DFT results

reduced-density amorphous InGaZnO4 (ρ = 5.24 g cm⁻³), O atom (bonded to 1 In and 2 Ga; 3.33 Å from the defect) at interstitial H (charge +1; as a hydroxyl; nearest metals Ga at 2.5 Å, Zn at 2.5 Å, Zn at 2.9 Å, In at 3.1 Å and In at 3.4 Å) by LAK on r2SCAN geometries (remark: such values missed their lab check; a learned potential made the glass) -> ¹⁷O QCC (C_Q) 4.53 MHz
amorphous In-Ga-Zn oxide (In:Ga:Zn = 1:1:4), O atom (neighbours Ga at 1.85 Å (which has 3 O), Ga at 1.90 Å (4 O), In at 2.14 Å (5 O); 2.93 Å from the defect) at an O vacancy holding one H (charge -1; as H on metal; the missing O was bonded to 1 Ga and 3 Zn; nearest metals Ga at 1.7 Å, Zn at 2.0 Å, Zn at 2.5 Å, Zn at 2.6 Å and Zn at 3.3 Å) by HSE06 on r2SCAN geometries (remark: such values missed their lab check; a learned potential made the glass; it may ionize in a larger cell; metals trap two of the electrons, and in HSE06 such forms are almost never as stable as charge +1; includes a lasting rearrangement of the glass) -> ¹⁷O QCC (C_Q) 5.32 MHz, ηQ 0.40